Calculated properties

Calculations on CsCdTlCl6 [P312] (-0.75% biaxial strain in the (0001) plane) with r2SCAN+rVV10 yield an energy relative to the unstrained structure of 0.343 meV per atom and a mean in-plane normal stress in the tension-positive convention of -0.209 GPa. Calculations on rhombohedral ZnIn$_2$S$_4$ [R3m] (+0.5% biaxial strain in the (0001) plane) with rVV10 yield an energy relative to the unstrained structure of 0.420 meV per atom and a mean in-plane normal stress in the tension-positive convention of 0.558 GPa.